Computed values

PBEsol run on NaCl (Fm-3m), in tension along [100], other stresses relaxed (remark: past the first instability in r2SCAN) finished: true tensile stress at 10.6% strain = 2.67 GPa, true tensile stress at 11.2% strain = 2.71 GPa, true tensile stress at 11.9% strain = 2.74 GPa, true tensile stress at 12.5% strain = 2.78 GPa, true tensile stress at 13.1% strain = 2.80 GPa, true tensile stress at 13.8% strain = 2.82 GPa
r2SCAN run on amorphous In-Ga-O with In:Ga = 1:2, O atom (bonded to 1 In and 2 Ga; 3.95 Å from the defect) at interstitial H (charge -1; as a hydroxyl; nearest metals In at 2.5 Å, In at 2.5 Å, In at 2.5 Å, Ga at 2.9 Å and Ga at 3.1 Å) (remark: not checked against measurements; a learned potential made the glass; metals trap two of the electrons, and in HSE06 such forms are almost never as stable as charge +1; includes a lasting rearrangement of the glass; without the cell's charged background, about 0.2 eV higher per unit of positive charge; with the core hole its sign may differ) finished: O 1s binding energy shift without final-state effects, relative to the O average in the defect-free film = 0.09 eV, ΔE_B(O 1s, initial state) with respect to the same site in the defect-free cell = 0.16 eV
rev-vdW-DF2 run on sublimation of HgI2, layered structure, space group P42/nmc, 2 formula units per primitive cell (remark: this method missed its lab check on differences between like compounds; the volume may be wrong, to judge by measurements) finished: ΔZPVE (solid → vapor) = -0.9 kJ/mol
r²SCAN+rVV10 run on half a monolayer of O in threefold-hollow sites on W(110), 2×1, band of the symmetric C-H stretch of CH3 bonded to Si (3 modes per cell) at the reacting site after the step SiMe3(NMe2) → SiMe3* + NMe2*, 1.1 nm² cell (remark: not checked against measurements; the product may have lower forms) finished: infrared intensity I_⊥ (per cell, field perpendicular to the surface plane) = 9.7 km/mol
harmonic transition-state theory on rev-vdW-DF2 run on Cl elimination from adsorbed SiH3Cl to adsorbed SiH3 on Si-terminated IrSi(011) (lattice axes b < a < c) carrying 7.6 preadsorbed Si/nm², 1.57 nm² cell (remark: this method missed its lab check on clean surfaces' barriers; the surface itself rearranges) finished: log10(k_rev/s⁻¹) at 300 °C, per site at unit coverages = -0.1
CCSD(T)//ωB97X-D3(BJ) run on the gas-phase dissociative electron attachment e⁻ + TaFCl4 → TaFCl3⁻ + Cl (remark: not checked against measurements) finished: minimum energy thermochemically required for the reaction at 0 K = 1.77 eV
r2SCAN run on amorphous Ga-Zn-O with Ga:Zn = 2:1, O atom (bonded to 1 Ga and 3 Zn; 2.85 Å from the defect) at an O vacancy holding two H (charge +2; as one H on metal and a hydroxyl; the missing O was bonded to 2 Ga and 2 Zn; nearest metals Ga at 1.9 Å, Zn at 1.9 Å, Ga at 2.4 Å, Zn at 2.5 Å and Zn at 3.3 Å) (remark: such values missed their lab check; a learned potential made the glass) finished: ¹⁷O quadrupolar coupling constant C_Q = 1.68 MHz, electric field gradient asymmetry parameter = 0.31
HSE06 run on monoclinic ZrO2 (P21/c), Hf on Zr's site next to interstitial O, charge -1, spin 1/2, about C1 symmetry, nucleus: Zr with 8 O at 2.07 to 2.36 Å, 2.21 Å from the atom with the most spin (remark: this charge is never the stable one; the isotropic part lacks core polarization) finished: Zr-91 spin-dipolar hyperfine constant A_dip (A∥ = A_iso + 2A_dip) = 0.49 MHz
DD-r²SCAN run on diamond cubic Si (Fd-3m), substitutional Au next to a Si interstitial, net spin 1 μB at charge 0 and 0 μB at charge -1, in a metastable form at charge -1 (remark: it has rearranged away from the named sites; one charge is never the lowest (negative U); such values missed their lab check) finished: 0 K emission peak width (FWHM) for capture of a CBM electron by the 0 charge state = 0.04 eV, emission FWHM at 0 K for hole capture in charge state -1 = 0.04 eV
r²SCAN+rVV10//rev-vdW-DF2 run on reaction Ir(MeCp)(chd)(g) + 6 NH3(g) → Ir(s) + C6H6(g) + 6 HCN(g) + 21/2 H2(g), chd: 1,3-cyclohexadiene (remark: this method missed its lab check, putting depositions too far uphill) finished: reaction energy without zero-point or thermal corrections = 13.59 eV, reaction free energy at 200 °C with each gas at 1 bar = 4.40 eV, reaction free energy at 300 °C with each gas at 1 bar = 3.00 eV, reaction free energy at 400 °C with each gas at 1 bar = 1.56 eV
r2SCAN run on interstitially incorporated Co in amorphous La2Hf2O7, charge +1, mean over cells' lowest sites (remark: this method missed its lab check; a learned potential made the glass) finished: nearest-neighbor distance of Co = 1.91 Å
DD-PBE0 on HSE06 geometries run on rutile GeO2 (P42/mnm), Ag-on-Ge substitution, charge -1, spin 1, about D2h symmetry, nucleus: O with 3 Ge at 1.87 to 1.90 Å, 4.46 Å from the atom with the most spin, mean of 8 alike finished: isotropic part of the ¹⁷O hyperfine tensor = -1.06 MHz, anisotropic ¹⁷O hyperfine coupling constant b (A∥ = a + 2b) = -0.73 MHz, electric quadrupole interaction constant eQV_zz/h of O-17 = 8.07 MHz, spin-up minus spin-down electron count in the atom's Voronoi cell = 0.007 electrons
rev-vdW-DF2 run on bilayer of GaSe-type Ga2SSe (S-Ga-Ga-Se from the bottom) on SnS2 in AbC BccB stacking, sites lettered from the bottom, anions in capitals, strained to a common lattice (remark: not checked against measurements; sensitive to the choice of valence shells) finished: energy relative to AbC AbbA stacking = 4.26 meV per unit cell, spacing of the atomic planes bounding the van der Waals gap = 3.059 Å
r²SCAN+rVV10//rev-vdW-DF2 run on MoF6 adsorbed on the silicon-terminated (112) face of tetragonal MoSi2 already covered with 14.5 fluorine atoms per square nanometer, 1.24 nm² cell (remark: the same calculation in rev-vdW-DF2 missed its lab check on clean surfaces; the surface itself rearranges; the layer rearranges into a lower form than its reference; it may split as it lands; the layer has a lower arrangement that the search missed; may include a further rebuilding of the surface) finished: adsorbate binding energy (negative = attractive) = -0.82 eV
LAK on r²SCAN geometries run on AlP (F-43m) with Te on 6.25% of the P sites (1.5×10²¹ cm⁻³), periodic array of neutral dopants, at the undoped r2SCAN lattice, no spin-orbit coupling (remark: the same calculation in HSE06 missed its lab check) finished: calculated shift in band-gap energy when the undoped host is given as many electrons, balanced by a uniform positive background charge = -0.013 eV, optical mass m_opt with the donors replaced by host atoms and jellium at the same free-electron count = 0.483 m₀, unscreened Drude plasma energy with the dopants replaced by jellium at the same free-electron density = 2.08 eV
r²SCAN+rVV10 run on GaN(0001) with 1.9 × 10¹⁴ HF/cm² adsorbed on an initial termination of 75% Ga–NH2 and 25% Ga–NH3, 1.05 nm² cell (remark: from a provisional projection; the polar slab has an unscreened field) finished: ⟨ICOHP⟩ of F–Ga bonds, added F bound to 1 Ga = -6.04 eV, average F–Ga ICOBI of added F atoms coordinated to 1 Ga = 0.52
PBEsol on HSE06 geometries run on zinc-blende SiGe (F-43m), B on Ge's site next to interstitial F, an ordered alloy, charge -1, spin 1/2, about Cs symmetry, nucleus: Ge with 1 F at 2.24 Å and 3 Si at 2.35 to 2.36 Å, with the most spin (remark: this charge is never the stable one; probably depends on the cell's size) finished: spin-up minus spin-down electron count in the atom's Voronoi cell = 0.213 electrons
LAK with a full core hole on r²SCAN geometries run on a-InGaZnO (In:Ga:Zn = 3:2:1), O atom (of a hydroxyl; neighbours Zn at 2.03 Å (which has 3 O), In at 2.23 Å (6 O); H at 0.985 Å; 0.98 Å from the defect) at interstitial H (charge +1; as a hydroxyl; nearest metals Zn at 2.4 Å, In at 2.6 Å, Zn at 2.8 Å, Ga at 3.2 Å and Ga at 3.4 Å), 1 eV broadening, energy scale calibrated to ZnO's measured peak (remark: not checked against measurements; a learned potential made the glass) finished: O K-edge XAS peak cross-section (1st of 3 peaks) = 0.91 Mb, cross section at the 2nd of 3 maxima in the O K-edge NEXAFS = 1.07 Mb, O K-edge NEXAFS cross section at the 3rd of 3 maxima = 0.38 Mb
r2SCAN run on a-InGaZnO (In:Ga:Zn = 2:3:1), Ga atom (bonded to 4 O at 1.81 to 1.86 Å), defect-free, quenched sample 5 (remark: such values missed their lab check; a learned potential made the glass) finished: C_Q(⁷¹Ga) = 13.6 MHz, electric field gradient asymmetry parameter = 0.72
PBE0-D3(BJ)/SMD//B3LYP-D4 run on aqueous oxidation of the Ge-Ge bond of GeH3-GeH3 (a cluster model of germanium) by H2O2 with HF, 3 further explicit waters, etchant at 1 mol/L, its parts already together, one-step oxidation (remark: this method missed its lab check; the change with temperature is unreliable; B3LYP-D4 and ωB97M-V disagree, so the saddle may be misplaced; ωB97M-V's barriers for Ge and SiGe are far above those from measured etch rates) finished: common logarithm of the transition-state theory (TST) rate per bond per second with 1 molar pre-associated etchant at 80 °C = -10.0
r²SCAN with HSE06 band edges run on ordered ZnSe0.25S0.75 (P-43m), Br-on-S substitution, an ordered alloy, with the pure elements as reservoirs (remark: not checked against measurements) finished: midgap formation energy = 0.54 eV, most stable charge state with the Fermi level at midgap = 1 e
r2SCAN run on Fe at a Σ = 19 (116)[1-10] symmetric tilt GB in body-centred cubic Mo, substituting on the most open Mo site, one solute atom per 0.61 nm² (remark: this method missed its lab check) finished: segregation energy from substitutional solution in bulk molybdenum (negative when the solute is bound) = 0.02 eV
PBEsol on HSE06 geometries run on ordered Hf0.5Zr0.5O2 (Pc), W-on-Hf substitution next to an O interstitial, polar orthorhombic phase, Hf and Zr in alternate (001) planes, charge +1, spin 1/2, about C1 symmetry, nucleus: O with 1 W at 1.91 Å, 1 O at 1.97 Å, 1 Hf at 2.18 Å and 1 Zr at 2.46 Å, part of the defect, 1.97 Å from the atom with the most spin (remark: this charge is never the stable one; the sign means little, as η is near 1) finished: electric quadrupole interaction constant eQV_zz/h of O-17 = 3.88 MHz
r2SCAN run on Ba-substituted polar orthorhombic Hf0.5Zr0.5O2 with Ba on 3.12% of cation sites and 1.56% of the O sites vacant to compensate it, (001) film at -3% biaxial strain, one quasi-random Zr16Hf15BaO63 cell, uniform polarization reversal with oxygen crossing the cation planes, through Pbcm (remark: not checked against measurements) finished: energy barrier to polarisation reversal, ΔE_b = 113.1 meV per formula unit, ΔE between final and initial polarization states, E_final − E_initial, with dopants kept on their original sites = 0.6 meV per formula unit, P_s along c (ΔP/2) = 62.3 μC cm⁻²